formula, space group, case, theory, remark, result
(11-20)-oriented Co3Zn surface, P-6m2, 5.0 Å film, r2SCAN meta-GGA, -, average distance from each atom to its closest neighbor 2.396 Å; slab thickness between the outermost nuclei 4.011 Å; minimum distance between any two atoms 2.364 Å
(110)-oriented Mg3Y2 surface, P4/mmm, 10.5 Å film, r2SCAN meta-GGA, -, average distance from each atom to its closest neighbor 3.201 Å; slab thickness between the outermost nuclei 8.131 Å; minimum distance between any two atoms 3.064 Å
MgCuAs, P3m1, "(11-20) surface, 4.1 Å film", r2SCAN meta-GGA, -, average distance from each atom to its closest neighbor 2.436 Å; slab thickness between the outermost nuclei 2.458 Å; minimum distance between any two atoms 2.326 Å
(100)-oriented Cd3Se4Sn surface, I-42m, 15.6 Å film, HSE06 hybrid DFT, -, average distance from each atom to its closest neighbor 2.612 Å; slab thickness between the outermost nuclei 15.47 Å; minimum distance between any two atoms 2.476 Å
WRhPt, I4mm, "(100) surface, 11.0 Å film", r2SCAN meta-GGA, -, average distance from each atom to its closest neighbor 2.622 Å; slab thickness between the outermost nuclei 9.497 Å; minimum distance between any two atoms 2.527 Å
Ba2Ga3Si, P-6m2, "(11-20) surface, 8.6 Å film", r2SCAN meta-GGA, -, average distance from each atom to its closest neighbor 2.788 Å; slab thickness between the outermost nuclei 7.075 Å; minimum distance between any two atoms 2.404 Å
(101)-oriented Ag4Sc5Zn surface, P4/mmm, 6.6 Å film, r2SCAN meta-GGA, -, average distance from each atom to its closest neighbor 2.786 Å; slab thickness between the outermost nuclei 6.000 Å; minimum distance between any two atoms 2.554 Å
(110)-oriented iron tetranitride surface, P-1, 5.3 Å film, r2SCAN meta-GGA, -, average distance from each atom to its closest neighbor 1.417 Å; slab thickness between the outermost nuclei 4.605 Å; minimum distance between any two atoms 1.262 Å
(001)-oriented MoNb8V2 surface, C2/m, 10.6 Å film, r2SCAN meta-GGA, -, average distance from each atom to its closest neighbor 2.612 Å; slab thickness between the outermost nuclei 9.688 Å; minimum distance between any two atoms 2.456 Å
(11-20)-oriented CdMgSe3Zn surface, P3m1, 6.2 Å film, HSE06 hybrid DFT, -, average distance from each atom to its closest neighbor 2.486 Å; slab thickness between the outermost nuclei 4.668 Å; minimum distance between any two atoms 2.393 Å
(10-10)-oriented CaLa2O6Zr surface, R-3, 6.9 Å film, HSE06 hybrid DFT, -, average distance from each atom to its closest neighbor 2.112 Å; slab thickness between the outermost nuclei 5.991 Å; minimum distance between any two atoms 1.927 Å
(010)-oriented gadolinium monosilicide surface, Pnma, 3.8 Å film, DFT (PBEsol), -, average distance from each atom to its closest neighbor 2.625 Å; slab thickness between the outermost nuclei 1.928 Å; minimum distance between any two atoms 2.381 Å
(311)-oriented α′-Ag3In surface, Pm-3m, 5.0 Å film, r2SCAN meta-GGA, -, average distance from each atom to its closest neighbor 2.816 Å; slab thickness between the outermost nuclei 4.113 Å; minimum distance between any two atoms 2.778 Å
(010)-oriented CuInSe3Sr surface, P21/m, 10.1 Å film, HSE06 hybrid DFT, -, average distance from each atom to its closest neighbor 2.581 Å; slab thickness between the outermost nuclei 10.57 Å; minimum distance between any two atoms 2.368 Å
Nb4W3Mo4, -, "(110) film, about 9 Å thick (on the ordered crystal's own axes), with Ta for the outermost W", DFT (PBEsol), -, average distance from each atom to its closest neighbor 2.663 Å; height difference Δz between the highest and lowest atoms 8.130 Å; shortest interatomic distance between a substituted site and the remainder of the film 2.736 Å
(11-20)-oriented BCNa surface, P63/mmc, 4.2 Å film, HSE06 hybrid DFT, -, average distance from each atom to its closest neighbor 1.809 Å; slab thickness between the outermost nuclei 4.175 Å; minimum distance between any two atoms 1.411 Å
(101)-oriented AlHf8 surface, I4/mmm, 7.8 Å film, r2SCAN meta-GGA, -, average distance from each atom to its closest neighbor 2.932 Å; slab thickness between the outermost nuclei 6.147 Å; minimum distance between any two atoms 2.914 Å
(100)-oriented GeTiY surface, I4/mmm, 6.0 Å film, r2SCAN meta-GGA, -, average distance from each atom to its closest neighbor 2.811 Å; slab thickness between the outermost nuclei 4.273 Å; minimum distance between any two atoms 2.724 Å
Cs2ScCoBr6, P-3m1, "(10-10) surface, 13.1 Å film", r2SCAN meta-GGA, -, average distance from each atom to its closest neighbor 2.858 Å; slab thickness between the outermost nuclei 10.97 Å; minimum distance between any two atoms 2.603 Å
Cu2HgGeSe2Te2, Fmm2, "(110) surface, 11.9 Å film", r2SCAN meta-GGA, -, average distance from each atom to its closest neighbor 2.455 Å; slab thickness between the outermost nuclei 11.60 Å; minimum distance between any two atoms 2.333 Å
Mg2Pd3Sn2, R3m, "(11-20) surface, 11.2 Å film", r2SCAN meta-GGA, -, average distance from each atom to its closest neighbor 2.689 Å; slab thickness between the outermost nuclei 9.345 Å; minimum distance between any two atoms 2.599 Å
(11-20)-oriented AgAu2SrZn2 surface, P-3m1, 4.5 Å film, r2SCAN meta-GGA, -, average distance from each atom to its closest neighbor 2.745 Å; slab thickness between the outermost nuclei 2.546 Å; minimum distance between any two atoms 2.609 Å
TiMo8, C2/m, "(010) surface, 8.8 Å film", r2SCAN meta-GGA, -, average distance from each atom to its closest neighbor 2.638 Å; slab thickness between the outermost nuclei 6.711 Å; minimum distance between any two atoms 2.600 Å
(100)-oriented yttrium tantalate surface, Pmn21, 7.1 Å film, HSE06 hybrid DFT, -, average distance from each atom to its closest neighbor 1.922 Å; slab thickness between the outermost nuclei 7.171 Å; minimum distance between any two atoms 1.785 Å
(001)-oriented Bi2CaO4 surface, C2/m, 18.3 Å film, HSE06 hybrid DFT, -, average distance from each atom to its closest neighbor 2.161 Å; slab thickness between the outermost nuclei 16.24 Å; minimum distance between any two atoms 2.087 Å
(001)-oriented Cr2N5Ti3 surface, Immm, 21.9 Å film, r2SCAN meta-GGA, -, average distance from each atom to its closest neighbor 2.064 Å; slab thickness between the outermost nuclei 20.74 Å; minimum distance between any two atoms 1.982 Å
(110)-oriented Ag3RhZn4 surface, P4/mmm, 10.8 Å film, r2SCAN meta-GGA, -, average distance from each atom to its closest neighbor 2.642 Å; slab thickness between the outermost nuclei 8.803 Å; minimum distance between any two atoms 2.505 Å
(001)-oriented KNaO6Ru2 surface, C2/c, 3.4 Å film, DFT (PBEsol), not the ground state, average distance from each atom to its closest neighbor 1.906 Å; slab thickness between the outermost nuclei 2.366 Å; minimum distance between any two atoms 1.740 Å
boron monoselenide, R-3m, "sheet, 1 layer", r2SCAN+D3(BJ), -, average distance from each atom to its closest neighbor 1.886 Å; height difference Δz between the highest and lowest atoms 3.522 Å; unit-cell parameter a 3.252 Å
(11-20)-oriented CSnY2 surface, R-3m, 3.6 Å film, r2SCAN meta-GGA, -, average distance from each atom to its closest neighbor 2.464 Å; slab thickness between the outermost nuclei 1.784 Å; minimum distance between any two atoms 2.249 Å
SnGe3Se3Te, R3m, "(11-20) surface, 4.0 Å film", HSE06 hybrid DFT, -, average distance from each atom to its closest neighbor 2.619 Å; slab thickness between the outermost nuclei 2.126 Å; minimum distance between any two atoms 2.523 Å
HfS2Se2Zr, C2/m, "sheet, 2 layers", r2SCAN+D3(BJ), -, average distance from each atom to its closest neighbor 2.585 Å; height difference Δz between the highest and lowest atoms 9.268 Å; average interlayer distance d 6.100 Å